Q: What does a mean-field microkinetic model on rev-vdW-DF2 (worse than guessing on published processes) give for thermal Ru ALD on Ru(0001) (Ru(acac)3 + N2H4) (doses: 10 Pa for 2 s then 100 Pa for 10 s, with 5 s purges, acac: acetylacetonate) (remark: this model missed its lab check; the model has no sink for the precursor's carbon, so any that stays limits growth; no sign that the precursor is stable; rests on which adsorbates are assumed to crowd each other; the precursor may go on decomposing, so the real window may end far lower; the film may be impure)?
A: The T_max of the ALD window (temperature scan from 50 to 400 °C) is 400 °C.

Q: What does a mean-field microkinetic model on r2SCAN+rVV10//rev-vdW-DF2 (worse than guessing on published processes) give for thermal Rh ALD on Rh(111) (Rh(acac)3 + NH3) (doses: 10 Pa for 2 s then 100 Pa for 10 s, with 5 s purges, acac: acetylacetonate) (remark: this model missed its lab check; the model has no sink for the precursor's carbon, so any that stays limits growth; no sign that the precursor is stable; the slab's lower magnetic state isn't used)?
A: The T_max of the ALD window (temperature scan from 50 to 400 °C) is 400 °C.

Task: estimate the a mean-field microkinetic model on rev-vdW-DF2 (worse than guessing on published processes) result for the AB-type thermal ALD cycle for Ir on Ir(211) (A = Ir(C5H5)(CO)2, B = H2) (doses: 10 Pa for 2 s then 100 Pa for 10 s, with 5 s purges) (remark: this model missed its lab check; every site acts as a step edge in the model; the precursor already loosens a ligand as it lands; the model has no sink for the precursor's carbon, so any that stays limits growth; no sign that the precursor is stable; the precursor may go on decomposing, so the real window may end far lower; the film may be impure; by-products leave only because the model's crowding weakens their binding).
Answer: T_max of the ALD window (temperature scan from 50 to 400 °C) 400 °C